compound  space group  case  theory  result  expt.
9R-barium metasilicate  -  -  r2SCAN  highest principal lattice thermal conductivity (LTC) at 300 K from an r2SCAN phonon BTE calculation 5.87 W/(m K)  -
Ge2Se3  R-3m  -  r2SCAN  magnetic moment per atom 0.0 μB per atom  -
hexagonal praseodymium(III) oxide  -  -  the Bethe-Salpeter equation (on r²SCAN's bands)  Bethe-Salpeter binding energy Eb of the first singlet exciton 0.543 eV; E(S1) − E(T1) 167.9 meV; first bright exciton's oscillator strength in its most strongly absorbed polarisation 1.4 per nm³; total oscillator strength f_tot of the first bright exciton 0.465 per nm³; offset above S1 of the lowest singlet exciton that is not optically dark 110 meV; E(first bright exciton) − E(S1) 110 meV  -
θ-tantalum nitride  -  -  r2SCAN  percentage of the positive CTE contribution offset by negative-Grüneisen modes at 300 K (r2SCAN) 0.00 %; r2SCAN full-QHA average linear CTE at 300 K 4.3 ×10⁻⁶ K⁻¹  TaN (phase not stated): linear thermal expansion coefficient 3.6 10⁻⁶/K (294 to 977 K, approximate)
AuCdCuSiTe4  I-4  -  r²SCAN+rVV10  E_form -0.2 eV atom⁻¹  -
auricupride (AuCu3)  -  (110) surface  r2SCAN  workfunction 4.6 eV  -
Sc5TeSe5  C2/m  -  the Boltzmann equation for a metal (r²SCAN, scaled by Ziman's formula, with PBEsol's spin-orbit correction)  phonon-limited resistivity at 77 K from the Ziman formula (r2SCAN, including any spin-orbit correction) 7.32 uOhm cm  -
PdBaS2  Cmcm  -  r²SCAN+rVV10  ρ 5.05 g/cc; formation energy ΔEcp relative to the most competing phases 15 meV/atom; cohesive energy of the solid 4.65 eV atom⁻¹  -